First-principles data

When KIr(PO4)2 in #12 is calculated with DFT-r2SCAN, the E_form is -1.9 eV/atom. When Ni2PtSi2 in #127 is calculated with DFT-r2SCAN, the unscreened Drude plasma energy is 2.75 eV, the minimum unscreened ħω_p over polarizations is 2.64 eV, the energy of the lowest plasmon mode is 21.34 eV, the αs (opaque sample) is 49 %, the light transmittance τv of a 10 nm layer is 24 % and the spectral width of the hyperbolic regime is 0.00 eV. We ran DFT-r2SCAN on Hf3N in R-3c and found that its total DOS at the Fermi energy calculated with SOC is 0.67 per eV per atom and its cohesive energy including spin-orbit coupling is 6.74 eV/atom. When lacunar spinel GaTi4S8 is calculated with DFT-r2SCAN, the E_form is -1.5 eV/atom. We ran DFT-r2SCAN on Ca3Au8Bi in #156 and found that its elastic shear modulus is 20.5 GPa, its Young's modulus is 57.2 GPa, its Poisson's ratio ν is 0.40, its ρ is 12.4 g cm⁻³, its bulk modulus −V(∂P/∂V) is 91.4 GPa and its AU is 1.5. We ran r²SCAN+U on Na2CoCl6 in P21/c and found that its volume per atom is 22 Å³ per atom. When C5H7NO5S in P21/c is calculated with r²SCAN+rVV10, the theoretical band gap Eg is 4.2 eV. When RbTlSrCl6 in P-31c is calculated with r²SCAN+rVV10, the per-atom electron population of the occupied Rb(4p) states is 6.0, the occupied Rb 4p band centre relative to the VBM is -7.97 eV, the per-atom electron population of the occupied Tl(6s) states is 1.0, the occupied Tl 6s band centre relative to the VBM is -5.21 eV, the per-atom electron population of the occupied Tl(6p) states is 1.3 and the per-atom electron population of the occupied Cl(3p) states is 5.6. When EuPdTl2 in #63 is calculated with DFT-r2SCAN, the maximum ρλ over the transport axes is 18.3 ×10⁻¹⁶ Ω m² and the transport spin polarisation is -14 %. When Y2Ni3RuP4 in P-4m2 is calculated with DFT-r2SCAN, the maximum ρλ over the transport axes is 41.2 ×10⁻¹⁶ Ω m² and the transport spin polarisation is 18 %. We ran DFT-r2SCAN on Pd12AuSn3 in #123 and found that its volume-normalised absorption cross-section of a small spherical particle in water over 400–700 nm is 16 μm²/μm³ and its volume-normalised absorption cross-section of a small spherical particle in water over 700–1350 nm is 3.8 μm²/μm³. When TiNbCo in #63 is calculated with DFT-r2SCAN, the average interband ε₂ between 800 and 2500 nm is 38.